Q: What does r2SCAN+U give for triclinic manganese scandium tungsten oxide Mn<sub>2</sub>ScWO<sub>6</sub> (space group P1, No. 1)?
A: The ΔE<sub>f</sub> is -2.5 eV atom⁻¹.

Q: What does r2SCAN+U give for BaNi2TiO6 (space group C2/m)?
A: The ΔE<sub>f</sub> is -2.2 eV atom⁻¹.